Computed values

monoclinic Ga2O3, nearest-neighbor V_O–Be_Ga pair, charge +1, at a 4-fold site of Ga and a 3-fold site of O, Cs symmetry, local vibrational mode: the highest of 2 by HSE06 at r²SCAN's lattice (remark: its lab check passed, but had no case like this) → harmonic vibrational frequency 942 cm-1
β-Si3N4(0001) with surface densities of 6.0 nm⁻² for NH2 and 6.0 nm⁻² for NH, band of the N-H stretch of hydrogen-bonded NH bonded to two Si (one mode per cell) at the reacting site after the step N-H* + SiPh(OMe)3 → N-SiPh(OMe)2* + MeOH, lateral cell size 1.5 nm² by r²SCAN+rVV10 (remark: such values missed their lab check in r2SCAN+rVV10; the product may have lower forms) → harmonic frequency 3238 cm-1, harmonic vibrational frequency upon H-to-D isotopic substitution 2366 cm-1
pristine Mo(110), band of the bend of NH bonded to C and two Mo (the 2nd highest in wavenumber of 3 such; one mode per cell) at the reacting site after the step aniline → NHPh* + H* (aniline dissociates at a bond to H), lateral cell size 1.1 nm² by DFT (PBEsol) (remark: such values missed their lab check in r2SCAN+rVV10; the product may have lower forms) → harmonic frequency 752 cm-1
α-cristobalite SiO2(101) surface with 4.9 single silanol groups per nm², loss peak (mostly the antisymmetric C-H stretch of CH3 bonded to N; the lower in wavenumber of 2 such) in the infrared difference spectrum (after less before, reacting groups only, field normal to the surface, 20 cm-1 line width) of the step O-Hf(NEtMe)(OH)2* + H2O → O-Hf(OH)3* + HNEtMe (earlier: Hf(NEtMe)4 binds at O-H and loses NEtMe as HNEtMe, then H2O replaces the grafted group's NEtMe with OH, releasing HNEtMe (twice)), lateral cell size 1.6 nm² by r²SCAN+rVV10 (remark: such values missed their lab check in r2SCAN+rVV10; the product may have lower forms) → harmonic frequency 3015 cm-1
hydroxylated monoclinic HfO2(001), with 7.6 bridging OH per nm², band of the O-H stretch of hydrogen-bonded OH bonded to two Hf (the higher in wavenumber of 2 such; one mode per cell) at the reacting site before the step O-H* + O-HfCl3* → (O)2HfCl2* + HCl (earlier: HfCl4 binds at O-H and loses Cl as HCl; one surface proton had also moved), 1.1 nm² cell by rev-vdW-DF2 (remark: such values missed their lab check in r2SCAN+rVV10) → harmonic frequency 3405 cm-1
clean alpha-Al2O3 (0001), gain peak (mostly the antisymmetric C-H stretch of CH3 bonded to N) in the infrared difference spectrum (after less before, reacting groups only, field normal to the surface, 20 cm-1 line width) of the step SiMe2(NMe2)2 → SiMe2(NMe2)* + NMe2*, lateral cell size 1.4 nm² by r²SCAN+rVV10 (remark: such values missed their lab check in r2SCAN+rVV10; other bonds also changed, which the equation doesn't show; the product may have lower forms) → harmonic frequency 3075 cm-1
pristine Ru(0001), band of the rock of NH2 bonded to two Ru (2 modes per cell) at the reacting site after the step N2H4 → NH2* + NH2* (N2H4 dissociates at its N-N bond), lateral cell size 1.0 nm² by rev-vdW-DF2 (remark: such values missed their lab check in r2SCAN+rVV10; the product may have lower forms) → intensity-weighted mean harmonic frequency 631 cm-1
amorphous InGaZnO4 with a surface OH density of 6.9 nm⁻², band of the Si-H stretch of SiH3 bonded to O (the 2nd highest in wavenumber of 3 such; one mode per cell) at the reacting site after the step O-H* + SiH3(NiPr2) → O-SiH3* + HNiPr2, lateral cell size 1.2 nm² by rev-vdW-DF2 (remark: such values missed their lab check in r2SCAN+rVV10; one small patch, and a learned potential made the glass; the product may have lower forms) → harmonic frequency 2105 cm-1
silicon (001) (clean, 2x1 reconstruction), band of the rock of BH2 bonded to C and Si (mixed with the antisymmetric Si-C stretch of C bonded to B and three Si; one mode per cell) at the reacting site after the step BH3(g) → BH2* + H* (at the two atoms of one dimer (bare Si and bare C)), lateral cell size 2.4 nm² by r²SCAN+rVV10 (remark: the product may have lower forms) → harmonic frequency 897 cm-1, harmonic vibrational frequency upon H-to-D isotopic substitution 772 cm-1